{"compound": "reaction Ru(hfac)2(CO)2* → Ru(hfac)2(CO)* + CO* on Ru(0001) precovered with 5.0 H per nm²", "system": "1.59 nm² cell, hfac: hexafluoroacetylacetonate", "method": "rev-vdW-DF2", "remark": "the search may have missed a lower arrangement of the layer", "Ru-C distance in the transition state (breaking bond) [Å]": 2.52, "magnitude of the transition state's imaginary frequency (rigid slab) [cm-1]": 82, "net Bader charge on the adsorbate in the transition state [e]": -1.52, "zero-point correction to the forward barrier [eV]": 0.02}
{"compound": "inward diffusion of P at the Mo(111) surface", "system": "1.9 P atoms/nm², from its most stable site on the surface to that 2.15 to 4.3 Å deep", "method": "BEEF-vdW on rescaled rev-vdW-DF2 geometries", "remark": "not checked against measurements; run without spin, though it may be magnetic; the saddle leads to a state with a displaced host atom", "overall barrier (without zero-point energy) [eV]": 5.62}
{"compound": "Cu substituted for Si at the coincidence interface of tetragonal WSi₂(110) and the Si-terminated 3C-SiC(111) surface", "system": "one solute per 0.71 nm² of interface, lattice-matched at 4:9 surface cells with a 0.2° twist, mismatch strain of -1.7% and -2.5% taken up by SiC", "method": "r2SCAN", "remark": "this method missed its lab check; an idealized interface, with no sites tried inside the SiC", "Rice-Wang change in the work of separation per solute atom (negative if embrittling) (solute on the WSi2 fracture surface) [eV]": -0.57, "change in the work of separation per area (solute on the WSi2 fracture surface) [J/m²]": -0.13}
{"compound": "shorted MIM structure with iridium-terminated IrAl(001) plates and a (001)-oriented P4mm PbZr₀.₅Ti₀.₅O₃ insulator", "system": "16 cation planes thick, ending in (Zr,Ti)O2 below and PbO above, ordered alloy, CsCl-type IrAl strained to fit the film, abrupt single-domain model", "method": "RPBE on r2SCAN+rVV10 geometries", "remark": "not checked against measurements; the electrode is strained by up to 5.7%; sensitive to the k-mesh; carriers spilled into the film in r2SCAN+rVV10, so barriers and fields reflect a pinned band edge, not the interface; such voltages were far off in lab checks, mostly with the wrong sign", "built-in voltage (top electron barrier minus bottom, at zero displacement field) [V]": 0.74}
{"compound": "H interstitial near the amorphous Al₂O₃/monolayer WSe₂ interface", "system": "site 0.4 Å deep in the WSe₂ monolayer from interface 2, bound to 1 O (charge +1) or to 1 Al (charge -1)", "method": "r2SCAN+rVV10", "remark": "one site in one model; one charge is only metastable; a charge may be bound only by the small cell; its depth differs with its charge; the same calculation in HSE06 missed its lab check", "transition level above valence band of monolayer WSe2 (+1/0) [eV]": 2.13}
{"compound": "orthorhombic Hf₀.₅Zr₀.₅O₂ slab between the (111) surfaces of two TiN electrodes", "system": "added Cl atom (bonded to 3 Ti at 2.46 to 2.60 Å and 2 Zr at 2.49 to 2.53 Å; 1.6 Å into the orthorhombic Hf0.5Zr0.5O2 from the electrode's outer plane that the polarization points towards) at Cl on O's site (1.6 Å into the orthorhombic Hf0.5Zr0.5O2 from the electrode's outer plane that the polarization points towards) in a stack", "method": "r2SCAN", "remark": "one small model of the interface; includes a wider rearrangement of the stack; atoms move off their sites; the stack's own moments are left out", "Bader charge of Cl (ground state) [e]": -0.94, "gain of electrons on the atom with a core hole (in the bands within about 1 eV of the Fermi level)": 0.05}
{"compound": "zinc-blende GaAs", "space_group": "F-43m", "system": "S on As's site next to a vacancy of As, net spin 1 μB at charge +1 and 0 μB at charge 0", "method": "HSE06 + one-dimensional multiphonon theory", "remark": "one charge is never the lowest (negative U); one vibration describes it poorly; such values missed their lab check badly, and real capture can be far faster", "direct multiphonon capture cross-section at 300 K (hole capture at charge 0) [cm²]": 4.9e-15, "direct multiphonon capture cross-section at 150 K (hole capture at charge 0) [cm²]": 4.8e-15, "direct multiphonon capture cross-section at 450 K (hole capture at charge 0) [cm²]": 4.2e-15, "direct multiphonon capture coefficient at 300 K (hole capture at charge 0) [cm³/s]": 7.5e-08, "activation energy of the capture cross-section near 300 K (hole capture at charge 0) [eV]": -0.01}
{"compound": "reaction Ni(dmap)2* → Ni(dmap)* + dmap* on Ni/Si-terminated NiSi(111) precovered with 10.4 O per nm²", "system": "1.54 nm² cell, dmap: 1-dimethylamino-2-propoxide", "method": "harmonic transition-state theory on RPBE//rev-vdW-DF2", "remark": "the surface itself rearranges; the layer rearranges into a lower form than its reference; the layer has a lower arrangement that the search missed; the barrier may be far too high, as the path may not begin at the reactant's lowest pose; counts from the reactant's rearranged layer; the top may be too high, as its layer is in a higher form than the reactant's; may include a further rebuilding of the surface; a lower path may have been missed", "log10 of the backward rate constant in s⁻¹ (300 °C, per site at unit coverages)": -26.4}
{"compound": "SiO₂(101) surface (α-cristobalite) bearing 4.9 OH/nm² as single silanols", "system": "reaction O-GaCl2* + H → O-GaCl* + HCl (ligand's removal by a hydrogen atom; following O-H* + GaCl3 → O-GaCl2* + HCl; the grafted Ga is bonded to one O and one OH of the surface), 1.63 nm² surface cell", "method": "ωB97M-V//r2SCAN+rVV10", "remark": "not checked against measurements", "activation barrier (from the adsorbed state) [eV]": 0.62, "transition-state energy (relative to the separated reactants) [eV]": 0.64, "reverse barrier (from the adsorbed products) [eV]": 1.01, "overall barrier (largest rise from any state to a later one, desorption included) [eV]": 0.64}
{"compound": "amorphous In-Ga-Zn oxide (In:Ga:Zn = 3:2:1)", "system": "O atom (bonded to 1 In, 2 Ga and 1 Zn; 3.54 Å from the defect) at interstitial H (charge -1; as a hydroxyl; nearest metals Ga at 2.3 Å, Ga at 2.5 Å, In at 2.6 Å, In at 3.1 Å and In at 3.2 Å)", "method": "LAK on r2SCAN geometries", "remark": "such values missed their lab check; a learned potential made the glass; metals trap two of the electrons, and in HSE06 such forms are almost never as stable as charge +1; includes a lasting rearrangement of the glass", "quadrupole coupling C_Q of ¹⁷O [MHz]": 2.53}
{"compound": "Ti(OiPr)4 adsorbed on fluorinated monoclinic ZrO2(-111), with 18.0 F per nm²", "system": "undissociated, 0.56 molecules/nm²", "method": "rev-vdW-DF2//r2SCAN+rVV10", "remark": "not checked against measurements; the surface is metastable, as it has a lower form; a bond of the surface opens", "adsorption energy (negative if bound) [eV]": -1.91}
{"compound": "gaseous GeHMe3", "system": "name: trimethylgermane", "method": "binary-encounter-Bethe (BEB) theory on G0W0 levels//ωB97X-D3(BJ)", "remark": "not checked against measurements", "total electron-impact ionization cross section at 100 eV [Å²]": 13.2, "total electron-impact ionization cross section at 200 eV [Å²]": 10.1, "total electron-impact ionization cross section at 500 eV [Å²]": 5.74, "total electron-impact ionization cross section at 1000 eV [Å²]": 3.44}
{"compound": "gaseous ScCp2H", "system": "name: bis(cyclopentadienyl)hydridoscandium", "method": "binary-encounter-Bethe (BEB) theory on G0W0 levels//ωB97X-D3(BJ)", "remark": "not checked against measurements", "electron-impact ionization rate coefficient (Maxwellian electrons, kT = 2 eV) [m³/s]": 1.4e-15, "electron-impact ionization rate coefficient (Maxwellian electrons, kT = 3 eV) [m³/s]": 8.9e-15, "electron-impact ionization rate coefficient (Maxwellian electrons, kT = 5 eV) [m³/s]": 4.8e-14, "electron-impact ionization rate coefficient (Maxwellian electrons, kT = 10 eV) [m³/s]": 2.2e-13}
{"compound": "the gas-phase abstraction Ni(tmeda)Cl2 + Cl → Ni(CH3N(CH2)CH2CH2N(CH3)CH3)Cl2 + HCl", "system": "tmeda: tetramethylethylenediamine", "method": "ωB97M-V//ωB97X-D3(BJ)", "remark": "this method missed its lab check on transition metals' reaction enthalpies; spin-contaminated", "reaction enthalpy at 298 K [kJ/mol]": -76.0, "Gibbs energy of reaction at 100 °C and 1 bar [kJ/mol]": -84.2, "Gibbs energy of reaction at 200 °C and 1 bar [kJ/mol]": -86.4, "Gibbs energy of reaction at 300 °C and 1 bar [kJ/mol]": -88.6, "Gibbs energy of reaction at 400 °C and 1 bar [kJ/mol]": -90.7}
{"compound": "Nb₅B₆", "space_group": "Cmmm, orthorhombic", "system": "(001)-oriented top face, current lying in the (001) plane and normal to [100], single-crystalline, specularity p = 0, a axis shorter than b", "method": "r2SCAN + a Boltzmann size-effect model", "remark": "not checked against measurements; its bulk resistivity comes from a calculation that missed its lab check", "square-wire resistivity at 295 K (5 nm wide) [μΩ cm]": 33.2, "square-wire resistivity at 295 K (10 nm wide) [μΩ cm]": 22.6, "square-wire resistivity at 295 K (20 nm wide) [μΩ cm]": 17.3}
{"compound": "Si₂H₆ adsorbed on the clean Al(111) surface", "system": "undissociated, 0.91 molecules/nm²", "method": "r2SCAN+rVV10", "shortest nonbonded distance from adsorbate H to surface Al [Å]": 2.87, "largest change in Si-Si bond length on adsorption [Å]": 0.008, "largest change in Si-H bond length on adsorption [Å]": 0.004}
{"compound": "gas-phase protolysis WH2Cp2 + (CH3)2NNH2 → WH(CH3N(CH3)NH)Cp2 + H2", "method": "ωB97M-V//ωB97X-D3(BJ)", "Eckart tunneling factor at the highest transition state (100 °C)": 1.2, "Eckart tunneling factor at the highest transition state (200 °C)": 1.1, "Eckart tunneling factor at the highest transition state (300 °C)": 1.1, "Eckart tunneling factor at the highest transition state (400 °C)": 1}
{"compound": "Nb4N3", "space_group": "I4/mmm", "system": "dissolved Zn, rich limits set by the pure elements or spontaneous vacancies, ignoring other compounds", "method": "RPBE on r2SCAN geometries", "remark": "not checked against measurements; this route is in doubt", "equilibrium activation energy of diffusion as an interstitial, from its most stable site (Nb-rich) [eV]": 5.09, "equilibrium activation energy of diffusion as an interstitial, from its most stable site (N-rich) [eV]": 6.46}
{"compound": "a-InGaZnO (In:Ga:Zn = 2:3:1)", "system": "Ga atom (with a share of the trapped electrons; neighbours O at 1.88, 1.90 and 1.95 Å; nearest metal In at 2.63 Å; 1.7 Å from the defect) at an O vacancy (charge 0; the missing O was bonded to 1 In, 2 Ga and 1 Zn; nearest metals In at 1.6 Å, Ga at 1.7 Å, Ga at 2.3 Å, Zn at 2.8 Å and Ga at 3.4 Å)", "method": "HSE06 on r2SCAN geometries", "remark": "such values missed their lab check; a learned potential made the glass", "quadrupole coupling C_Q of ⁷¹Ga [MHz]": -13.7, "field-gradient asymmetry η": 0.41}
{"compound": "W(CO)₆ on GaN(0001) with 75% of top Ga sites capped by NH₂ and 25% by NH₃", "system": "undissociated, 0.95 molecules/nm²", "method": "r2SCAN+rVV10", "remark": "the slab has an unscreened polarization field", "shortest nonbonded distance from adsorbate O to surface H [Å]": 2.57}
{"compound": "MoC", "space_group": "P6̄m2, hexagonal", "system": "vacancy-mediated Pt diffusion, substituting for C, as a complex with a vacant C site", "method": "r2SCAN", "Bader charge of Pt (in the lowest state) [e]": -0.75, "magnetic moment of Pt (in the lowest state) [μB]": 0, "relaxation volume (in the lowest state) [Å³]": 12.9, "shortest Pt-C distance (in the lowest state) [Å]": 2.40, "shortest Pt-Mo distance (in the lowest state) [Å]": 2.40}
{"compound": "extra H atom at the dangling bond of a C atom bound to three Si atoms near the interface in model 4 of SiO₂ on the (0001) and (000-1) faces of 4H-SiC", "system": "0.9 Å deep in 4H-SiC, interface 2, C-face (0001̄) 4H-SiC/SiO₂", "method": "HSE06", "remark": "one site in one model; a lower structure may be missing; this method missed its lab check", "binding energy (positive if bound) relative to a free H atom (charge 0 before and after) [eV]": 4.41, "binding energy (positive if bound) relative to a free H atom (Fermi level at the VBM of 4H-SiC) [eV]": 4.41, "binding energy (positive if bound) relative to a free H atom (Fermi level at mid-gap of 4H-SiC) [eV]": 4.41, "binding energy (positive if bound) relative to a free H atom (Fermi level at the CBM of 4H-SiC) [eV]": 3.04}
{"compound": "amorphous phase of Hf₂Si₂O₅N₂", "system": "reaction Si-N + HCl → Si-Cl + H-N of one molecule with one Si-N bond, at one 1.7 Å bond picked for a low transition state, with the attacked Si bonded to 3 O and 1 N, and the leaving N to 2 Si and 2 Hf at angles of 88°, 121° and 142° to the bond, before the molecule comes", "method": "r2SCAN+rVV10", "remark": "a learned potential made the glass", "Bader charge of the attacked Si [e]": 3.22, "Bader charge of the leaving N [e]": -2.18}
{"compound": "ZrHfO₄", "space_group": "Pc, monoclinic", "system": "N(O) center, O site, 2 Hf + 2 Zr neighbours at a mean 2.19 Å, net moment 1 μB at charge 0 and 0 μB at charge -1, metastable form at charge 0", "method": "DD-r2SCAN", "remark": "one charge is never the lowest (negative U); the host also self-traps holes; such barriers missed their lab check, and real ones can be far lower", "Marcus capture barrier (hole capture at charge -1) [eV]": 0.10}
{"compound": "vapor-phase addition reaction between Ta((CH₃)₃CN)(N(CH₃)₂)3 and SiH₄ that yields Ta((CH₃)₃CNH)(N(CH₃)₂)3(SiH₃)", "method": "PBE0-D3(BJ)//ωB97X-D3(BJ)", "remark": "not checked against measurements", "reaction enthalpy at 298 K [kJ/mol]": 7.6}
{"compound": "MgO", "system": "Ti(Mg) center, charge 0, spin 1, about C2h symmetry, nucleus: O with 5 Mg at 2.03 to 2.10 Å and 1 Ti at 2.19 Å, 2.19 Å from the atom with the most spin, mean of 2 alike", "method": "r2SCAN on HSE06 geometries", "remark": "in a test radical the isotropic part was over 25% off the all-electron value", "isotropic ¹⁷O hyperfine coupling a [MHz]": -2.31, "axial ¹⁷O hyperfine coupling b (A∥ = a + 2b) [MHz]": 1.54}
{"compound": "rutile GeO₂", "system": "Au(Ge) center, charge 0, spin 1/2, about C2h symmetry, nucleus: Ge with 6 O at 1.86 to 1.91 Å, 3.47 Å from the atom with the most spin, mean of 4 alike", "method": "PBEsol on HSE06 geometries", "remark": "the isotropic part lacks core polarization", "isotropic ⁷³Ge hyperfine coupling a [MHz]": -5.60, "axial ⁷³Ge hyperfine coupling b (A∥ = a + 2b) [MHz]": -0.18}
{"compound": "amorphous Ta2O5", "system": "reaction Ta-O + H2S → Ta-SH + H-O of one molecule with one Ta-O bond, at the bond with the lowest transition state found", "method": "rev-vdW-DF2 on r2SCAN+rVV10 geometries", "remark": "barely checked against measurements; a learned potential made the glass; probably about 0.2 eV too low, to judge by coupled cluster on molecules; the search is unsure in glasses with a metal; not counting bonds whose product is barely a minimum; the attacked bond doesn't fully break; a higher saddle may lie on the way; includes the molecule's move from another atom, where it may react more easily", "activation barrier (from the molecule's lowest state beside the bond) [eV]": 0.76}
{"compound": "bond cleavage in CH₃OH* yielding CH₃O* and H* on the (111) facet of Rh after preadsorption of 1.9 C5H4Et per nm²", "system": "surface cell area 1.57 nm²", "method": "harmonic transition-state theory on optB88-vdW//rev-vdW-DF2", "remark": "the same calculation in rev-vdW-DF2 missed its lab check on clean surfaces' barriers", "log10 of the forward rate constant in s⁻¹ (200 °C)": 5.3, "log10 of the forward rate constant in s⁻¹ (300 °C)": 6.4, "log10 of the forward rate constant in s⁻¹ (400 °C)": 7.2, "log10 of the backward rate constant in s⁻¹ (300 °C, per site at unit coverages)": 6.9}
{"compound": "Ge–Ge bond scission by aqueous HF₂⁻ in Ge(SiH₃)₂(OH)-GeH₃ (SiGe cluster model)", "system": "reactants plus 3 explicit H2O, etchant conc. 1 M, direct non-adduct route", "method": "r2SCAN-D4/SMD//B3LYP-D4", "remark": "this method missed its lab check; ωB97M-V's barriers for Ge and SiGe are far above those from measured etch rates", "log10 of the Eyring rate per bond in s⁻¹ (25 °C, 1 mol/L of etchant)": -8.6}
{"compound": "Al₃Ti", "space_group": "I4/mmm, tetragonal", "system": "cleavage on the (100) plane, D0₂₂ structure, cleaved between planes 1.91 Å apart, both faces terminated by Ti and Al", "method": "r2SCAN", "remark": "r2SCAN probably overstates the clean faces' magnetism", "largest atomic magnetic moment (at a rigid opening of 0.8 Å) [μB]": 0.26, "largest atomic magnetic moment (at a rigid opening of 1.05 Å) [μB]": 0.36, "largest atomic magnetic moment (at a rigid opening of 1.4 Å) [μB]": 0.51, "largest atomic magnetic moment (at a rigid opening of 1.9 Å) [μB]": 0.61, "largest atomic magnetic moment (at a rigid opening of 2.6 Å) [μB]": 0.53, "largest atomic magnetic moment (at a rigid opening of 3.6 Å) [μB]": 0.38}
{"compound": "hydroxyl-covered (0001) facet of hexagonal-phase La₂O₃ (10.0 OH/nm²)", "system": "band of the bend of OH bonded to three La (mixed with the bend of OH bonded to Hf and two La; the 2nd highest in wavenumber of 3 such; 2 modes per cell) at the reacting site after the step O-H* + HfCl4 → O-HfCl3* + HCl, cell area 1.2 nm²", "method": "PBEsol", "remark": "such values missed their lab check in r2SCAN+rVV10; one of several forms of this termination; the product may have lower forms", "harmonic wavenumber (intensity-weighted mean) [cm-1]": 652}